DFT results

In experiments on Ru (P63/mmc), the bulk modulus is 320.8 GPa (300 K).
Task: estimate the GGA-PBEsol result for Ru.
Answer: bulk modulus 351 GPa

Task: estimate the DFT-LDA result for TiGeO₄ [Cmmm, No. 65] (in the ZrGeO₄ lattice).
Answer: mean distance to the nearest neighbour 1.973 Å and mean distance from the Ti site to its 6 nearest neighbours 2.006 Å